Computed values

r2SCAN run on a-InGaZnO4, O atom (bonded to 1 In, 1 Ga and 1 Zn; 2.98 Å from the defect) at an O vacancy holding one H (charge +1; as H on metal; the missing O was bonded to 1 In, 1 Ga and 1 Zn; nearest metals Zn at 2.0 Å, Ga at 2.0 Å, In at 2.5 Å, Ga at 2.7 Å and Ga at 3.1 Å) (remark: such values missed their lab check; a learned potential made the glass) finished: ¹⁷O NMR quadrupolar coupling parameter C_Q = -3.73 MHz, electric-field-gradient (EFG) asymmetry η = 0.86